Computed values

AlAu₄Pd (space group Amm2, orthorhombic)
functional: r²SCAN
density of states within about 0.4 eV of the Fermi level: 0.318 states/eV per atom

AgS₂ (space group Pa3̄, cubic), (001) facet, t_film = 9.2 Å
functional: HISS+SOC
density of states within about 0.2 eV of the Fermi level: 0.466 states/eV per atom

La₂Sb (space group P4/nmm, tetragonal), (101) facet, t_film = 8.2 Å
functional: GGA-PBEsol
work function: 2.54 eV

orthorhombic perovskite O₃ScY, point defect Au_Sc, substituted fraction x = 1/8
functional: B3LYP
calculated widest gap near the Fermi level: 2.363 eV
calculated gap between filled and empty levels: 1.881 eV
net spin moment of the cell: 2 μB
largest spin moment on one atom: 0.922 μB
expt.: O3ScY (phase not stated): band gap = 5.8 eV (film, co-sputtered on Ge)

Ga₂PSb (space group C2/m, monoclinic), (010) facet, t_film = 3.7 Å
functional: GGA-PBEsol
work function: 4.85 eV

S₃Sm₂ (space group Pnma, orthorhombic)
functional: GGA-PBEsol
volume: 21.7 Å³ per atom

ScHfAg4 (space group P4/mmm), (101) surface, 13.0 Å film
functional: HSE
remark: doubtful: it includes the strain energy of another functional's geometry
surface energy: 1.73 J/m²

CrW₅ (space group C2/m, monoclinic)
functional: MACE-MPA-0 (machine-learned potential)
lowest optical phonon at the zone centre (negative if imaginary): 123.9 cm⁻¹

Cd₂LaMg₂Sr₃ (space group I4mm, tetragonal)
functional: OFR2
density of states within about 0.4 eV of the Fermi level: 0.889 states/eV per atom

ZrNi4In (space group F-43m), Al substituting for In, 1 in 4
functional: HSE
density of states within about 0.4 eV of the Fermi level: 0.578 states/eV per atom

CdSeTeZn (space group Cc, monoclinic), (010) facet, t_film = 17.2 Å
functional: HSE
electron affinity: 3.86 eV

Co₂FeMn (space group I4̄m2, tetragonal), point defect Ni_Co (site 2 of 2), 25% Ni doping
functional: HSE
remark: doubtful: the cell isn't fully relaxed
density of states within about 0.4 eV of the Fermi level: 0.369 states/eV per atom
spin polarisation near the Fermi level: -36.50 %
net spin moment of the cell: 21.51 μB
largest spin moment on one atom: 4.112 μB

BMgRh₃ (space group Pm3̄m, cubic), point defect Ga_B, 25% Ga doping
functional: LAK
density of states within about 0.4 eV of the Fermi level: 0.762 states/eV per atom

CsCl-type LaIn (space group Pm-3m)
functional: HSE
calculated band gap: 0.00 eV

alpha-As₂Te₃, point defect Pt_As (6-fold site), substituted fraction x = 1/12
functional: HSE06+D3(BJ)
calculated widest gap near the Fermi level: 0.754 eV
calculated gap between filled and empty levels: 0.000 eV
expt.: undoped As2Te3 (C2/m): band gap = 1.0 eV (298 K)

Ca₃InN₃ (space group P6₃/m, hexagonal), point defect Vac_Ca⁰, pure-element reservoirs, 28-atom supercell
functional: MACE-MPA-0 (machine-learned potential)
formation energy: 3.47 eV

MgO (space group Ibam, orthorhombic), point defect N_O (site 1 of 3), substituted fraction x = 1/24
functional: DD-RSH-CAM
remark: doubtful
calculated widest gap near the Fermi level: 5.330 eV
expt.: undoped MgO (Fm-3m): band gap = 7.8 eV (direct)

AlCu₄Ti₃ (space group Pmm2, orthorhombic), point defect Fe_Cu (site 3 of 3), substituted fraction x = 1/16
functional: r2SCAN+rVV10
remark: doubtful: it includes the strain energy of another functional's geometry
substitution energy: 0.54 eV

MnPtNi2N (space group P4/mmm), Fe substituting for Mn, 1 in 8
functional: HISS
net spin moment of the cell: 7.775 μB
largest spin moment on one atom: 3.720 μB

PtS₄Se₂Ta₂ (space group C2/m, monoclinic), 2D slab, 2-layer
functional: r2SCAN+SOC
density of states within about 0.2 eV of the Fermi level: 0.152 states/eV per atom

Al₄AuLa₂Pt₃ (space group P4̄m2, tetragonal), point defect Vac_Au⁰, pure-element reservoirs, 40-atom supercell
functional: HSE
remark: doubtful: it includes the strain energy of another functional's geometry
formation energy: 1.16 eV

Cd₅HgTe₆ (space group P1, triclinic), point defect Bi_Te (site 3 of 3), substituted fraction x = 1/18
functional: HSE
calculated widest gap near the Fermi level: 0.839 eV
calculated gap between filled and empty levels: 0.000 eV

HgSe₂TeZn₂ (space group P3m1, trigonal)
functional: r2SCAN+rVV10
electron effective mass: 0.05 electron masses

CoPt₃ (space group R3̄m, rhombohedral), (112̄0) facet, t_film = 4.1 Å
functional: HSE12s
remark: doubtful: it includes the strain energy of another functional's geometry
surface energy: 1.94 J/m²

Rh2Cu (space group P-3m1), Zn substituting for Cu, 1 in 9
functional: r2SCAN+rVV10
density of states within about 0.4 eV of the Fermi level: 1.123 states/eV per atom

Al₄As₃Sb (space group P3m1, trigonal), point defect Liᵢ⁰, pure-element reservoirs, 64-atom supercell
functional: mBEEF
remark: doubtful: it includes the strain energy of another functional's geometry
formation energy: 0.76 eV

β-Ti3Au (space group Pm-3n), Hf substituting for Ti, 1 in 24
functional: SOGGA
remark: doubtful: it includes the strain energy of another functional's geometry
substitution energy: 0.22 eV

CaHf₄Zn₅ (space group P4/mmm, tetragonal), (110) facet, t_film = 7.0 Å
functional: HSEsol
remark: doubtful: it includes the strain energy of another functional's geometry
surface energy: 1.65 J/m²

MnS2 (space group P63mc), sheet, 1 layer
functional: r2SCAN+rVV10
ionization energy: 5.96 eV

B₂O₆PbRa (space group R3̄, rhombohedral)
functional: DD-PBE0
calculated widest gap near the Fermi level: 4.494 eV
calculated gap between filled and empty levels: 4.494 eV

AgCl₆CsSn (space group P312, trigonal), point defect Vac_Cl⁰, periodic cell with 27 atoms
functional: HSE
calculated widest gap near the Fermi level: 1.518 eV
calculated gap between filled and empty levels: 1.163 eV
net spin moment of the cell: 1 μB
largest spin moment on one atom: 0.254 μB

CrMo₂N₂Ta (space group P4mm, tetragonal), point defect Pb_Ta, substituted fraction x = 1/4
functional: MS0
remark: doubtful: it includes the strain energy of another functional's geometry
substitution energy: 6.55 eV